One O atom captured by the C monovacancy in Ti2AlC [P6_3/mmc, hexagonal] (nearest neighbors of O: 6 Ti) was studied in r2SCAN meta-GGA, where its lowest of the three local vibrational mode energies of O (host atoms fixed) equals 51 meV, its energy quantum of the second-highest of the three localised oxygen vibrations with the host held fixed equals 60 meV and its energy of the highest of the three local vibrational modes of O in a frozen host lattice equals 60 meV.